DFT results

* KTi2Bi2H in P4/mmm: DFT-PBEsol ρ_ph(300 K) along the most conductive axis 16.41 uOhm cm, ρ_max/ρ_min over crystal directions 10.08, phonon-limited electrical resistivity at 77 K from the Ziman formula 4.05 uOhm cm, relative temperature coefficient of the electron-phonon resistivity, d(ln ρ)/dT, at 300 K 0.36 % per K, electron momentum relaxation time at 300 K (Drude model) 14.7 fs, Drude plasma frequency ω_p from PBEsol 3.76 eV
* BiThTe in P4/nmm: DFT-PBEsol ρ_ph(300 K) along the most conductive axis 11.14 uOhm cm, ρ_max/ρ_min over crystal directions 14.25, phonon-limited electrical resistivity at 77 K from the Ziman formula 3.46 uOhm cm, relative temperature coefficient of the electron-phonon resistivity, d(ln ρ)/dT, at 300 K 0.34 % per K, electron momentum relaxation time at 300 K (Drude model) 15.6 fs, Drude plasma frequency ω_p from PBEsol 4.41 eV
* SrRh2GeSi in I4mm: DFT-PBEsol ρ_ph(300 K) along the most conductive axis 10.40 uOhm cm, ρ_max/ρ_min over crystal directions 1.83, phonon-limited electrical resistivity at 77 K from the Ziman formula 2.23 uOhm cm, relative temperature coefficient of the electron-phonon resistivity, d(ln ρ)/dT, at 300 K 0.37 % per K, electron momentum relaxation time at 300 K (Drude model) 19.4 fs, Drude plasma frequency ω_p from PBEsol 4.12 eV
* Th3Ti2N6 in I4/mmm: DFT-PBEsol ρ_ph(300 K) along the most conductive axis 55.04 uOhm cm, ρ_max/ρ_min over crystal directions 9.56, phonon-limited electrical resistivity at 77 K from the Ziman formula 10.80 uOhm cm, relative temperature coefficient of the electron-phonon resistivity, d(ln ρ)/dT, at 300 K 0.393 % per K, electron momentum relaxation time at 300 K (Drude model) 7.7 fs, Drude plasma frequency ω_p from PBEsol 2.84 eV